First-principles data

r2SCAN run on BiAsS3 in Pna21, (101) surface (remark: perhaps lowered by a distortion) finished: γ_surf = 0.30 J/m²
HSEsol run on Ag8Mg16GaAl7Te32 in I-42m finished: heat of formation = -0.73 eV per atom
r2SCAN run on La2C2Se in #15, (201) surface finished: γ_surf = 0.80 J/m²
r2SCAN run on Ba2GaN in Pnma, (013) surface finished: adsorption energy of H from the exchange-correlation functional chosen for this run = -0.73 eV
r2SCAN+rVV10 run on GaSbTe2 in #160 finished: elastic shear modulus = 11 GPa, modulus of elasticity in tension = 28 GPa
r2SCAN run on full-Heusler Co2FeGa, (110) surface finished: WF = 4.69 eV
r2SCAN run on Cu3In in #59, (021) surface finished: WF = 4.55 eV
band alignment in G0W0 (on r2SCAN's bands) run on alpha-aluminum orthoarsenate, (01-12) surface finished: G0W0 ionization potential = 10.61 eV, one-shot GW electron affinity at the most stable facet = 2.60 eV
r2SCAN run on YHfN2 in #166 finished: resistivity ρ at 300 K = 12.4 μΩ-cm
HSEsol run on defect chalcopyrite cadmium selenogallate in #82 finished: heat of formation = -0.74 eV per atom
r2SCAN+U (on a learned potential's structures, which DFT didn't relax again where its forces were small, with any size correction from that potential's own relaxations) run on inverse spinel copper(II) gallate in #74 finished: E_m(V_O) along the lowest-barrier path = 0.94 eV
r2SCAN run on GdP5 in #11 finished: largest local moment = 7.04 μB, spontaneous magnetization = 0.00 T, lowest energy among non-FM spin configurations, referenced to FM = -2 meV per magnetic atom
r2SCAN run on double perovskite Ca2InOsO6 finished: net spin moment = 0.00 μB per atom
r2SCAN run on La2Cu5Ga3 in P4mm finished: heat of formation = -0.37 eV per atom
r2SCAN+rVV10 run on Li2BaAs in #129, (110) surface finished: WF = 2.29 eV
r2SCAN+rVV10 run on TaFe2B2 in Cmmm finished: heat of formation = -0.39 eV per atom
r2SCAN+U run on DyFeO3 (dysprosium ferrite) in #62 (remark: 4f moments left out) finished: largest local moment = 3.93 μB, spontaneous magnetization = 0.00 T, lowest energy among non-FM spin configurations, referenced to FM = -207 meV per magnetic atom [lab value: saturation magnetisation = 0.0128 T (orthoferrite, weak net moment of canted antiferromagnet)]
r2SCAN+U ΔSCF, scaled to measurement run on Cs2RbYBr6 in #225 finished: est. first 4f-to-5d transition energy of Ce(III) in absorption = 3.52 eV
r2SCAN run on GaGeO2 in #166, (01-18) surface finished: γ_surf = 0.65 J/m²
r2SCAN run on Ra4SrHf5O15 in #166, (01-18) surface finished: γ_surf = 1.28 J/m²
a search for surface states (r2SCAN) run on Ba3P6O6N8 in P-3 (remark: may differ on a face or cut of like energy) finished: computed surface E_g with a semi-local functional = 3.64 eV
the study of adsorption in BEEF-vdW (on RPBE's structures) run on DyMgPd in #189, (11-20) surface, slab: large finished: BEEF-vdW error estimate for E_ads(C) = 0.24 eV, BEEF-vdW error estimate for E_ads(O) = 0.40 eV, BEEF-vdW ensemble standard deviation of E_ads(C) − E_ads(O) = 0.42 eV
r2SCAN run on HfTiO4 in P-421m finished: elastic shear modulus = 113 GPa, modulus of elasticity in tension = 291 GPa
r2SCAN run on Ca2Al3Sn in #166, (02-21) surface finished: γ_surf = 0.86 J/m²